Simulation summary

At the level of a mean-field microkinetic model on optB88-vdW//rev-vdW-DF2 (worse than guessing on published processes), thermal ALD MoSi2 from Mo(PF3)6 + Si2Cl6 + H2 (in that order) on Mo/Si-terminated tetragonal MoSi2(110) (doses: 10 Pa for 2 s then 100 Pa for 10 s then 100 Pa for 10 s, with 5 s purges) (remark: this model missed its lab check; some by-products' volatility is assumed; no growth of MoSi2; that may be false, as this functional puts deposition too far uphill) shows a net growth per cycle (GPC) of Mo at 400 °C of 0.00 atoms/nm² and a net growth per cycle (GPC) of Si at 400 °C of 0.00 atoms/nm².
According to a mean-field microkinetic model on r²SCAN+rVV10//rev-vdW-DF2 (worse than guessing on published processes), thermal ALD of Mo on Mo(111) from MoH2Cp2, then O3 (doses: 10 Pa for 2 s then 100 Pa for 10 s, with 5 s purges) (remark: this model missed its lab check; the growth of metal is probably false, as such processes give oxides; the precursor already loosens a ligand as it lands; the model has no sink for the precursor's carbon, so any that stays limits growth; saturation is unsure, as dense layers rebuild the surface; self-limited growth, with solid MoO2 favoured) has a net growth per cycle (GPC) of Mo at 300 °C of 2.0 atoms/nm².
According to a mean-field microkinetic model on RPBE//rev-vdW-DF2 (worse than guessing on published processes), MoBr4/SiH2Cl2 thermal ALD of Mo5Si3 (MoBr4 dosed first) on Si-terminated Mo5Si3(110) (doses: 10 Pa for 2 s then 100 Pa for 10 s, with 5 s purges) (remark: this model missed its lab check; growth from the precursor alone may be false; some by-products' volatility is assumed; self-limited growth, off the film's composition) has a net growth per cycle (GPC) of Mo at 400 °C of 0.26 atoms/nm² and a net growth per cycle (GPC) of Si at 400 °C of 0.10 atoms/nm².
According to a mean-field microkinetic model on optB88-vdW//rev-vdW-DF2 (worse than guessing on published processes), thermal ALD of Mo2N on Mo/N-terminated β-Mo2N(001) from MoF6, then N2H4 (doses: 10 Pa for 2 s then 100 Pa for 10 s, with 5 s purges) (remark: this model missed its lab check; the model lacks some of a nitride's states, so a lack of growth may be false; saturation is unsure, as dense layers rebuild the surface; no growth of Mo2N; that may be false, as this functional puts deposition too far uphill) has a net growth per cycle (GPC) of Mo at 100 °C of 0.00 atoms/nm², a net growth per cycle (GPC) of N at 100 °C of 0.00 atoms/nm², a net growth per cycle (GPC) of Mo at 200 °C of 0.00 atoms/nm², a net growth per cycle (GPC) of N at 200 °C of 0.00 atoms/nm², a net growth per cycle (GPC) of Mo at 300 °C of 0.00 atoms/nm² and a net growth per cycle (GPC) of N at 300 °C of 0.00 atoms/nm².